DFT results

formula	symmetry	functional	remark	result	lab value
AlO(OH)	R3m	r2SCAN+D4	-	calculated Eg^dir 6.98 eV	-
Hg3Cl2	C2/m	r2SCAN+rVV10	-	ρ 8.45 g/cm^3; signed distance to the hull of all other phases (positive above) 22 meV/atom; E_coh 1.54 eV per atom	-
CeOsPN	P4/nmm	GGA-PBEsol	-	electron-phonon resistivity at 300 K along the direction of highest conductivity 19.53 micro-ohm cm; ratio of the resistivity along the least conductive direction to that along the most conductive 85.32; electron-phonon resistivity at 77 K in the Ziman approximation 4.71 micro-ohm cm; phonon-limited TCR at 300 K 0.374 % per K; electron mean free time in the Drude model at 300 K 23.1 fs; plasma frequency (PBEsol) 2.70 eV	-
WSeBr4	Cc	r2SCAN+rVV10	-	net magnetic moment μ 0.00 Bohr magnetons per atom	-
CaNiAs	P63/mmc	r²SCAN	the magnetic order is undecided	max. atomic moment 0.17 μB; saturation magnetic polarisation Js 0.04 T; unsigned degree of spin polarisation at EF 31 %; energy advantage of parallel spin alignment over the best alternative arrangement 2 meV per magnetic atom	-
Rb5Na7Lu4F24	P1	r²SCAN	-	average volume per atom 15.9 A^3/atom	-
ZnCl2	I-42d	r²SCAN	-	ΔHf -1.38 eV per atom	formation enthalpy = -415.3 kJ/mol (α, 298 K)
LiCu2P2	I4/mmm	r²SCAN	-	r2SCAN resistivity of a square wire of width 8 nm at 300 K 26.6 micro-ohm cm	-